DFT results

## Fe12As5 (space group #155)
DFT-r2SCAN results
compression modulus: 122 GPa

## Mg3Zn3As4 (space group Cm)
DFT-r2SCAN results
energy separation between the two highest valence bands: 0.03 eV

## BiAcOSe2 (space group #129)
r2SCAN+rVV10 shifted to the HSE06 gap results
refractive index for 589 nm light polarised normal to the c axis: 4.32
c-axis refractive index at 589 nm: 3.28

## La3N2 (space group #164)
r2SCAN+rVV10 results
Im ε_inter at ħω = 0.5 eV: 31
Im ε_inter at ħω = 0.75 eV: 24
Im ε_inter at ħω = 1 eV: 20
Im ε_inter at ħω = 1.25 eV: 12
Im ε_inter at ħω = 1.5 eV: 8.7
Im ε_inter at ħω = 2 eV: 5.2